Calculated properties

[HSE06] A-type lanthanum sesquioxide, interstitial cobalt (Co_i), in the most stable geometry along its diffusion pathway (remark: a rival form or path lies close; the supercell may bias an open shell's anisotropy; not checked against measurements): lowest principal value of the elastic dipole (positive if it expands the crystal) (charge 0) = 14.1 eV, middle principal value of the elastic dipole (positive if it expands the crystal) (charge 0) = 16.4 eV, highest principal value of the elastic dipole (positive if it expands the crystal) (charge 0) = 21.4 eV
[r²SCAN] rutile GeO2 (P42/mnm), interstitial Cl, in the lowest form on its migration path (remark: a rival form or path lies close; not checked against measurements): lowest principal value of the elastic dipole (positive if it expands the crystal) (charge +1, Fermi level at the valence band top) = 3.5 eV, middle principal value of the elastic dipole (positive if it expands the crystal) (charge +1, Fermi level at the valence band top) = 30.1 eV, highest principal value of the elastic dipole (positive if it expands the crystal) (charge +1, Fermi level at the valence band top) = 66.4 eV
[r²SCAN] B4 zinc monoxide, substitutional carbon on the oxygen site (C_O), ground-state structure at each charge state q (remark: not checked against measurements): lowest principal value of the elastic dipole (positive if it expands the crystal) (charge 0) = 0.4 eV, middle principal value of the elastic dipole (positive if it expands the crystal) (charge 0) = 1.3 eV, highest principal value of the elastic dipole (positive if it expands the crystal) (charge 0) = 4.7 eV
[DD-r2SCAN] 4H-SiC (P63mc), N on C's site next to P on Si's site, in its lowest form at each charge (remark: not checked against measurements): lowest principal value of the elastic dipole (positive if it expands the crystal) (charge 0) = -4.8 eV, middle principal value of the elastic dipole (positive if it expands the crystal) (charge 0) = -3.9 eV, highest principal value of the elastic dipole (positive if it expands the crystal) (charge 0) = 10.3 eV
[DD-r2SCAN] theta-aluminum(III) oxide, vacancy–silicon complex (V_Al–Si_Al), ground-state structure at each charge state q (remark: not checked against measurements): lowest principal value of the elastic dipole (positive if it expands the crystal) (charge -2, Fermi level at the valence band top) = -20.9 eV, middle principal value of the elastic dipole (positive if it expands the crystal) (charge -2, Fermi level at the valence band top) = 0.6 eV, highest principal value of the elastic dipole (positive if it expands the crystal) (charge -2, Fermi level at the valence band top) = 6.0 eV
[HSE06] wurtzite AlN (P63mc), Co on Al's site, in its lowest form at each charge (remark: not checked against measurements): lowest principal value of the elastic dipole (positive if it expands the crystal) (charge -1, Fermi level at the valence band top) = -0.4 eV, middle principal value of the elastic dipole (positive if it expands the crystal) (charge -1, Fermi level at the valence band top) = 9.3 eV, highest principal value of the elastic dipole (positive if it expands the crystal) (charge -1, Fermi level at the valence band top) = 9.3 eV
[r²SCAN] rutile SnO2 (P42/mnm), vacancy of O next to a vacancy of O, in its lowest form at each charge (remark: not checked against measurements): lowest principal value of the elastic dipole (positive if it expands the crystal) (charge +2, Fermi level at the valence band top) = -5.5 eV, middle principal value of the elastic dipole (positive if it expands the crystal) (charge +2, Fermi level at the valence band top) = -1.1 eV, highest principal value of the elastic dipole (positive if it expands the crystal) (charge +2, Fermi level at the valence band top) = 9.9 eV
[PBEsol] monoclinic hafnium(IV) oxide (#14), interstitial sodium (Na_i), in the most stable geometry along its diffusion pathway (remark: a rival form or path lies close; not checked against measurements): lowest principal value of the elastic dipole (positive if it expands the crystal) (charge +1, Fermi level at the valence band top) = 2.3 eV, middle principal value of the elastic dipole (positive if it expands the crystal) (charge +1, Fermi level at the valence band top) = 10.7 eV, highest principal value of the elastic dipole (positive if it expands the crystal) (charge +1, Fermi level at the valence band top) = 13.3 eV